DFT results

A neutral Sn interstitial in Sn2GeSi [Pm] (24-atom cell, from the pure elements) was studied in DFT (LDA) (remark: doubtful: it includes the strain energy of another functional's geometry), where its defect formation energy equals 2.15 eV. A neutral bismuth-on-selenium antisite defect (BiSe) (site 5 of 6) in β-KP<sub>2</sub>BiSe<sub>6</sub> (40-site supercell, all Δμ = 0 relative to the elemental phases) was studied in DFT-HSE06, where its defect formation energy equals 1.61 eV. Within DFT (LDA), neutral copper in an interstitial position (Cu<sub>i</sub>) in monoclinic In<sub>6</sub>NPAs<sub>4</sub> [Pm] (24-site supercell, all Δμ = 0 relative to the elemental phases) (remark: doubtful: it includes the strain energy of another functional's geometry) is found to have a defect formation energy of 0.73 eV. A neutral Br vacancy in Cs2SnBr4I2 [I4/mmm] (36-atom cell, from the pure elements) was studied in rev-vdW-DF2 (remark: doubtful: it includes the strain energy of another functional's geometry), where its defect formation energy equals 1.41 eV. A neutral Br vacancy in RbScHgBr6 [P312] (27-atom cell, from the pure elements) was studied in DFT-PBEsol, where its defect formation energy equals 2.14 eV. A neutral oxygen monovacancy (VO) (site 2 of 2) in orthorhombic NaBaTa<sub>2</sub>O<sub>6</sub> [Cmmm] (30-site supercell, all Δμ = 0 relative to the elemental phases) was studied in DFT-HSE06 (remark: doubtful: it includes the strain energy of another functional's geometry), where its defect formation energy equals 6.77 eV. A neutral tin monovacancy (VSn) in rhombohedral ScSnO<sub>2</sub> [R-3m] (28-site supercell, all Δμ = 0 relative to the elemental phases) was studied in r²SCAN+SOC (remark: doubtful: it includes the strain energy of another functional's geometry), where its defect formation energy equals 0.67 eV. Within MACE-MPA-0 (machine-learned potential), a neutral platinum-on-germanium antisite defect (PtGe) (site 1 of 3) in monoclinic Ti<sub>4</sub>Pt<sub>4</sub>Ge<sub>3</sub>Si [Cm] (36-site supercell, all Δμ = 0 relative to the elemental phases) is found to have a defect formation energy of 1.06 eV.